Computed values

Compound; Symmetry; Case; Method; Remark; Highest Γ-point phonon frequency [cm-1]
Sn4SSe3; P4/mmm; on the lattice of Pb4SSe3; PBE; without LO-TO splitting; 149
Al2NP; Amm2; -; PET-OMat-S+D3(BJ) (machine-learned potential); "doubtful: it relaxed to a cell whose proportions differ from the given one's by over 8%; without LO-TO splitting"; 881